Simulation summary

Formula; Space group; Case; Method; Density of states within about 0.2 eV of the Fermi level [states/eV per atom]
La₂Ir₂Ni (100); Immm, no. 71; 8.5 Å film; BLYP; 0.998